{"compound": "Ti2TaIr(110)", "space_group": "P4/mmm", "system": "4.4 Å thick film", "method": "PBEsol+DMFT", "largest long-lived d-shell local moment in the paramagnetic state [μ_B]": 0.161, "maximum short-time (τ = 0) d-shell moment [μ_B]": 1.597, "ratio of the quasiparticle effective mass to the band mass": 1.138}